ZrWTi2C4 (R-3m), (11-20) surface, 4.7 Å film
functional: PBEsol
density of states within about 0.2 eV of the Fermi energy: 0.527 states/eV per atom

Te (Pm-3m)
functional: PBE+D3(BJ)
density of states within about 0.2 eV of the Fermi energy: 0.531 states/eV per atom
average Fermi velocity: 16.04 10⁵ m/s

W, (110) film, about 13 Å thick, with Co for the outermost W
functional: PBEsol
density of states within about 0.2 eV of the Fermi energy: 1.191 states/eV per atom
spin polarization P close to the Fermi level: -38.18 %
largest on-site spin moment: 1.006 μB

(0001) dhcp Al surface, 7.0 Å film
functional: WC
remark: doubtful
density of states within about 0.2 eV of the Fermi energy: 0.301 states/eV per atom

(111) L12 TaCo₃ surface (Pm-3m), 4.1 Å film
functional: LDA
density of states within about 0.2 eV of the Fermi energy: 1.922 states/eV per atom

(001) TaW₂Mo surface (C2/c), 6.8 Å film
functional: PBEsol
density of states within about 0.2 eV of the Fermi energy: 0.967 states/eV per atom

(100) CaYAgGe surface (C2/m), 16.6 Å film
functional: PBE
density of states within about 0.2 eV of the Fermi energy: 0.630 states/eV per atom

TiIrO4 (Cmmm), (100) surface, 9.6 Å film
functional: vdW-DF-cx
density of states within about 0.2 eV of the Fermi energy: 0.604 states/eV per atom

(001) rock-salt LaTe surface (Fm-3m), 13.0 Å film
functional: PBE
density of states within about 0.2 eV of the Fermi energy: 0.766 states/eV per atom

PdSe (P6₃/mmc)
functional: PBEsol
density of states within about 0.2 eV of the Fermi energy: 0.488 states/eV per atom
average Fermi velocity: 4.437 10⁵ m/s

Cu3Al2 (C2/m)
functional: PBE
density of states within about 0.2 eV of the Fermi energy: 0.199 states/eV per atom

NiCuAl3 (P3m1), (11-20) surface, 8.1 Å film
functional: PBEsol
density of states within about 0.2 eV of the Fermi energy: 0.327 states/eV per atom

L12 MnNi3 (Pm-3m), (111) surface, 8.2 Å film
functional: RPBE
density of states within about 0.2 eV of the Fermi energy: 1.009 states/eV per atom
spin polarization P close to the Fermi level: -36.99 %
largest on-site spin moment: 3.572 μB

(11-20) TiIn surface (P-6m2), 7.7 Å film
functional: PBEsol
density of states within about 0.2 eV of the Fermi energy: 1.214 states/eV per atom
spin polarization P close to the Fermi level: 13.06 %
largest on-site spin moment: 0.707 μB

Sn₂GeSi (Cm)
functional: revPBE
density of states within about 0.2 eV of the Fermi energy: 0.391 states/eV per atom
average Fermi velocity: 8.703 10⁵ m/s

(110) WGeSi surface (I4mm), 11.5 Å film
functional: PBEsol
density of states within about 0.2 eV of the Fermi energy: 0.613 states/eV per atom

(110) B2 NiMn surface, 8.1 Å film
functional: PBE
density of states within about 0.2 eV of the Fermi energy: 0.598 states/eV per atom
spin polarization P close to the Fermi level: -22.04 %
largest on-site spin moment: 3.565 μB

(010) Pd₂GeSi surface (Pmc2₁), 18.5 Å film
functional: PBEsol
density of states within about 0.2 eV of the Fermi energy: 0.387 states/eV per atom

BaAl2P2 (P63/mmc), (11-20) surface, 6.0 Å film
functional: PBE
density of states within about 0.2 eV of the Fermi energy: 0.167 states/eV per atom

Fe₃CoB₂ (Fmm2)
functional: r2SCAN
density of states within about 0.2 eV of the Fermi energy: 0.567 states/eV per atom
spin polarization P close to the Fermi level: -43.89 %
largest on-site spin moment: 2.340 μB

(010) TaNbAsP surface (Imm2), 6.8 Å film
functional: r2SCAN
density of states within about 0.2 eV of the Fermi energy: 0.507 states/eV per atom

(110) ReTe₂ surface (Pa-3), 9.2 Å film
functional: PBE
density of states within about 0.2 eV of the Fermi energy: 0.687 states/eV per atom

(10-10) V₂WC₃ surface (P-62c), 8.5 Å film
functional: r2SCAN
density of states within about 0.2 eV of the Fermi energy: 0.456 states/eV per atom

BeSnAs2 (R3m), (11-20) surface, 5.9 Å film
functional: PBE
remark: doubtful
density of states within about 0.2 eV of the Fermi energy: 0.219 states/eV per atom

(001) Cr₂TiS₄ surface (C2/m), 5.3 Å film
functional: PBEsol
density of states within about 0.2 eV of the Fermi energy: 0.758 states/eV per atom
spin polarization P close to the Fermi level: 23.25 %
largest on-site spin moment: 1.346 μB

(100) TaTiSi₂ surface (Cmmm), 5.4 Å film
functional: revPBE
remark: doubtful
density of states within about 0.2 eV of the Fermi energy: 0.878 states/eV per atom

(010) Si₂CGe surface (Cm), 5.1 Å film
functional: RPBE
density of states within about 0.2 eV of the Fermi energy: 0.391 states/eV per atom

SnMoS2Se2 (Pm), sheet, 2 layers
functional: r2SCAN+rVV10
density of states within about 0.2 eV of the Fermi energy: 0.291 states/eV per atom

AgTlSe₂ (R3m)
functional: PBEsol+D3(BJ)
density of states within about 0.2 eV of the Fermi energy: 0.287 states/eV per atom
average Fermi velocity: 3.375 10⁵ m/s

(11-20) TaWN₂ surface (P-6m2), 7.2 Å film
functional: PBEsol
density of states within about 0.2 eV of the Fermi energy: 0.430 states/eV per atom

(010) PtPdSi₂ surface (Pmc2₁), 18.2 Å film
functional: rev-vdW-DF2
density of states within about 0.2 eV of the Fermi energy: 0.417 states/eV per atom

δ-Ni2Al3 (P-3m1), (0001) surface, 14.8 Å film
functional: LDA
remark: doubtful
density of states within about 0.2 eV of the Fermi energy: 0.245 states/eV per atom